Calculated properties

Si on C's site near the interface of SiO2 on 4H-SiC(11-20), 3.7 Å into the 4H-SiC from interface 2, at a site bonded to 4 Si by HSE (remark: one site in one model; includes a wider rearrangement of the stack; not converged with the cell's size; its depth differs with its charge; this method missed its lab check) => E(+4/+3) − E_V in terms of the 4H-SiC valence band edge 0.80 eV, E_C − E(+4/+3) for 4H-SiC 2.34 eV, thermodynamic transition level ε(+4/+3) relative to the valence band maximum of amorphous SiO2 2.92 eV, E_c − E(+4/+3), amorphous SiO2 4.55 eV, E(+3/+2) − E_V in terms of the 4H-SiC valence band edge 0.85 eV, E_C − E(+3/+2) for 4H-SiC 2.29 eV
an O vacancy near the interface of Al2O3 on 4H-SiC(0001), 2.9 Å into the amorphous Al2O3 from interface 1, the Si face, (0001), of 4H-SiC against Al2O3, at a site bonded to 3 Al by r²SCAN (remark: one site in one model; a metastable level in HSE06; the same calculation in HSE06 missed its lab check) => E(+1/0) − E_V in terms of the 4H-SiC valence band edge 0.55 eV